## Li4FePtO6 in C2
r2SCAN+U results
N_3d(E<sub>F</sub>) of Fe in states/(eV·Fe atom): 0.52
N_5d(E<sub>F</sub>) of Pt in states/(eV·Pt atom): 1.01
N_2p(E<sub>F</sub>) of O in states/(eV·O atom): 0.54

## tetragonal Nb<sub>2</sub>CuSn in P4/mmm, #123
r²SCAN results
crystal density: 8.91 g cm⁻³

## monoclinic ZrV<sub>2</sub>F<sub>8</sub> in C2/m, #12
r2SCAN+U results
average electron effective mass: 4.70 m0

## cubic V<sub>6</sub>CoNi in Pm-3, #200
r²SCAN results
real part of the dielectric function at 633 nm: -15
imaginary dielectric function ε<sub>2</sub>(633 nm): 41

## KVOF3 in C2/m
r2SCAN+U results
calculated smallest valence-to-conduction band separation at the same k-point: 2.54 eV

## rhombohedral Sn<sub>2</sub>(SO<sub>4</sub>)<sub>3</sub> in R-3, #148
r²SCAN results
hole effective mass in the ab plane: 14 m0

## monoclinic NaCaGeBr<sub>5</sub> in C2/c, #15
r2SCAN+rVV10 shifted to the HSE06 gap results
refractive index at 589 nm for light polarized along b: 1.96
n (λ = 589 nm, E at 16° to c): 1.96
refractive index at 589 nm in a direction 39° from the a axis: 2.08

## tetragonal HfCuAs<sub>2</sub> in P4/nmm, #129
r²SCAN results
plasma energy ħω_p: 4.71 eV
root-mean-square Fermi velocity: 6.13 ×10⁵ m/s
ρλ: 15.3 ×10⁻¹⁶ Ω m²
lowest Drude plasma frequency: 2.55 eV
largest intraband plasma frequency: 5.47 eV
resistivity × MFP along the best axis: 11.5 ×10⁻¹⁶ Ω m²

## tetragonal SrCoRhAs<sub>2</sub> in I-4m2, #119
r²SCAN results
magnitude of the Co quadrupole coupling constant: 10.0 MHz
highest ν<sub>NQR</sub>(Co): 2.15 MHz
EFG tensor eigenvalue V<sub>zz</sub> for Rh: 1.49 ×10²¹ V/m²
EFG asymmetry parameter η at the Rh site: 0.08
EFG tensor eigenvalue V<sub>zz</sub> for As: 2.76 ×10²¹ V/m²
EFG asymmetry parameter η at the As site: 0.12

## orthorhombic Mg<sub>2</sub>AgIn<sub>3</sub> in Pmm2, #25
r²SCAN results
N(E<sub>F</sub>): 0.38 per eV per atom

## Tl2Ba2CuO6 in Cmce
r2SCAN+U results
EFG tensor eigenvalue V<sub>zz</sub> for Cu: -4.60 ×10²¹ V/m²
EFG asymmetry parameter η at the Cu site: 0.05
magnitude of the Cu quadrupole coupling constant: 24.5 MHz
highest ν<sub>NQR</sub>(Cu): 12.2 MHz

## Tl-1212 TlBa2PrCu2O7
r²SCAN results
bulk elastic modulus: 112 GPa

## monoclinic Ca<sub>2</sub>RhGa<sub>2</sub> in C2/m, #12
r²SCAN results
mean atoms-in-molecules (AIM) basin volume for Ca: 15.2 Å^3
mean atoms-in-molecules (AIM) basin volume for Rh: 26.3 Å^3
mean atoms-in-molecules (AIM) basin volume for Ga: 27.1 Å^3

## tetragonal TiMoZn<sub>6</sub> in P4/mmm, #123
r²SCAN results
interband contribution to ε<sub>2</sub> at 3 eV: 13
interband contribution to ε<sub>2</sub> at 5 eV: 15

## cubic TiTaMoRh in F-43m, #216
r²SCAN results
bulk elastic modulus: 228 GPa

## orthorhombic CsCe<sub>2</sub>NiS<sub>5</sub> in Immm, #71
r²SCAN results
5p-projected electron count per Cs site in the occupied bands: 6.0
band center ε_5p − E<sub>F</sub> of occupied Cs states: -8.14 eV
5d-projected electron count per Ce site in the occupied bands: 2.0
4f-projected electron count per Ce site in the occupied bands: 1.1
band center ε_4f − E<sub>F</sub> of occupied Ce states: -0.88 eV
3d-projected electron count per Ni site in the occupied bands: 8.5